Computed values

compound & system & functional & remark & initial-state chemical shift of the In 1s binding energy from its mean in the defect-free film [eV] & initial-state In 1s core-level shift (CLS) from the same atom's binding energy in the pristine structure [eV] \\
\hline
amorphous InGaZnO4 (cooled at 270 K/ps) & In atom (bonded to 4 O; to 5 O without the defect; 3.31 Å from the defect) at interstitial H (charge -1; as H on metal; nearest metals Ga at 1.7 Å, In at 2.0 Å, In at 2.7 Å, Ga at 3.1 Å and Ga at 3.1 Å) & r²SCAN & not checked against measurements; a learned potential made the glass; usually not the lowest form at this charge; without the cell's charged background, about 0.2 eV higher per unit of positive charge; with the core hole its sign may differ & 0.44 & -0.06 \\